formula  space group  method  bulk modulus [GPa]
IrNaSe₂  R-3m  r2SCAN+rVV10  66
CuGa3As2Te2  P-4m2  r²SCAN  63
Al₁₃Ir₄  C2/m  r²SCAN  148
BiZn₂Y₅  I4/mcm  r²SCAN  58
pyrite-type osmium disulfide  -  r2SCAN+rVV10  215
Sm2Cu2Cd  P4/mbm  r2SCAN+rVV10  73
Cd₂GeS₄  I-42m  r²SCAN  35
CaLaMgWO6  Pc  r2SCAN+U  138
MnZnBi  P21/m  r²SCAN  51
CoSn2  C2/m  r²SCAN  88
Ga₄CuPd₃  R3  r²SCAN  142
Ta₂Ge  I4/mcm  r²SCAN  215
Ga₂Y₃Li  P4/mmm  r²SCAN  49
Bi₂GaIn  I-42d  r²SCAN  39
ZrRuP  Pnma  r2SCAN+rVV10  226
BaTl8  I4/mmm  r2SCAN+rVV10  36
CsDyO2  P63/mmc  r²SCAN  88
lead metastannate (PbSnO₃)  I4/m  r²SCAN  47
Zn₂PdTi₃  Pmmm  r²SCAN  129
Zr₂HfUC₄  R3m  r²SCAN  212
Eu3Tl2  C2/c  r2SCAN+rVV10  32
MgCdSe2  Pna21  r²SCAN  50
AgPS  Pbcn  r²SCAN  55
Sc2VIr5B2  P4/mbm  r²SCAN  252
barium hexafluorostannate (BaSnF₆)  R-3  r²SCAN  43
InY₄N₃  P6₃/mmc  r2SCAN+rVV10  121
PdMoZr₂  P4/mmm  r²SCAN  151
Sb₂O₉S₂  P4₁2₁2  PBEsol  15
Pd₂₄AgSr₇O₃₂  Im-3  r²SCAN  175
Er3GaS6  Cmc21  r²SCAN  73
PtFe₇Se₁₆  R-3  r²SCAN  115
IrRuSb₄C₆O₆F₂₆  P1  r2SCAN+rVV10  12